Calculated properties

Ba2YNbO6 [I4/m] by r2SCAN shifted to the HSE06 gap => photon energy hν at the 1 per micron onset of direct absorption 4.81 eV, calculated absorption onset relative to the band gap 0.21 eV, photon energy hν at the 10 per micron onset of direct absorption 5.00 eV, linear absorption coefficient (direct transitions, 589 nm) 0.00 per μm, ideal solar cell efficiency for a 0.5 μm thick absorber with direct absorption only 0.0 %